Simulation summary

compound	space group	case	method	refractive index at 589 nm with excitons	experiment
ilmenite-type CaSnO3	-	under biaxial strain of -3% in the (0001) plane	HSE06+BSE	1.985	-
CdClI	P21/m	-	HSE06+BSE	2.235	-
K2NiF4-type Ba2ZrO4	-	sheared by +1.5% between the [001] and [100] axes	HSE06+BSE	2.167	-
KLiZn3O4	Cm	-	G0W0+BSE	2.008	-
AlGaS2Se	Cmc21	under biaxial strain of +1.6% in the (010) plane	HSE06+BSE	2.710	-
β-PbO	Pbcm	+1.6% uniaxial strain along [001], other dimensions held	HSE06+BSE	2.815	unstrained PbO (massicot, Pbcm): refractive index = 2.61 (at 589 nm)
Mg2SnSiN4	I-42m	at 4.5 GPa	HSE06+BSE	2.289	-
thortveitite-type In2Ge2O7	C2/m	sheared by +3% between the [001] and [010] axes	HSE06+BSE	1.955	-
Ca2ZrTiO6	P4/mmm	-	G0W0+BSE	2.214	-
Ge2N2O	Cmc21	uniaxial strain ∥ [100]: +0.75%	HSE06+BSE	2.086	Ge2N2O (phase not stated): refractive index = 1.8 (film, GeO2 layer nitrided by long ammonia anneal)
LaAuO2	Pnnm	+1.5% biaxial strain parallel to (010), zero out-of-plane strain	HSE06+BSE	2.494	-
PbGeIn2F10	C2	-	HSE06+BSE	1.802	-